{"compound": "α-cristobalite SiO2(101) slab with a single-silanol surface coverage of 4.9 per nm²", "system": "ordered monolayer of the silanetriol C12H25F3O3Si (O-H* + R-Si(OH)3 → O-Si(OH)2R* + H2O, R = 12,12,12-trifluorododecyl), 4.9 molecules per nm², 2 per cell", "method": "rev-vdW-DF2", "remark": "this kind of calculation missed its lab check; such tilts were far too large; the silanes aren't cross-linked", "average angle between the molecular tails and the surface normal [deg]": 29.5}
{"compound": "bare Cu(111)", "system": "ordered monolayer of the phosphonic acid C6H7O3P (R-PO(OH)2 → RPO3H* + ½ H2, R = phenyl), 5.21 molecules per nm², 2 per cell", "method": "rev-vdW-DF2", "remark": "this kind of calculation missed its lab check; such tilts were far too large", "average angle between the molecular tails and the surface normal [deg]": 14.5}
{"compound": "clean Mo(110)", "system": "ordered monolayer of the amine C18H39N (R-NH2 → RNH2*, R = octadecyl), 4.09 molecules per nm², 2 per cell", "method": "rev-vdW-DF2", "remark": "this kind of calculation missed its lab check; such tilts were far too large", "average angle between the molecular tails and the surface normal [deg]": 45.5}
{"compound": "clean Ru(0001)", "system": "ordered monolayer of the phosphonic acid C12H11O3P (R-PO(OH)2 → RPO3H* + ½ H2, R = biphenyl-4-yl), 4.54 molecules per nm², 2 per cell", "method": "rev-vdW-DF2", "remark": "this kind of calculation missed its lab check; such tilts were far too large", "average angle between the molecular tails and the surface normal [deg]": 5.5}
{"compound": "α-Al2O3(0001) (hydroxylated, 15.3 μ-OH/nm²)", "system": "ordered monolayer of the aminosilane C15H35NSi (O-H* + R-SiMe2(NMe2) → O-SiMe2R* + HNMe2, R = undecyl), 3.41 molecules per nm², 2 per cell", "method": "rev-vdW-DF2", "remark": "this kind of calculation missed its lab check; such tilts were far too large", "average angle between the molecular tails and the surface normal [deg]": 49.5}
{"compound": "(-111) face of bare monoclinic HfO2", "system": "ordered monolayer of the thiol C11H24OS (R-SH → RS* + H*, R = 11-hydroxyundecyl, H* on a surface anion), 4.58 molecules per nm², 2 per cell", "method": "rev-vdW-DF2", "remark": "this kind of calculation missed its lab check; such tilts were far too large; protons moved, so the layer isn't quite the equation's product", "average angle between the molecular tails and the surface normal [deg]": 41}
{"compound": "bare Cu2O(111)", "system": "ordered monolayer of the phosphonic acid C11H25O4P (R-PO(OH)2 → RPO3H* + H*, R = 11-hydroxyundecyl, H* on a surface anion), 4.84 molecules per nm², 3 per cell", "method": "rev-vdW-DF2", "remark": "this kind of calculation missed its lab check; such tilts were far too large; a non-stoichiometric surface may be more stable; not every molecule is bonded to the surface; protons moved, so the layer isn't quite the equation's product; includes a rearrangement of the surface", "average angle between the molecular tails and the surface normal [deg]": 28}
{"compound": "clean TiN(100)", "system": "ordered monolayer of the carboxylic acid C13H10O2 (R-COOH → RCOO* + ½ H2, R = biphenyl-4-yl), 3.2 molecules per nm², 2 per cell", "method": "rev-vdW-DF2", "remark": "this kind of calculation missed its lab check; such tilts were far too large", "average angle between the molecular tails and the surface normal [deg]": 45}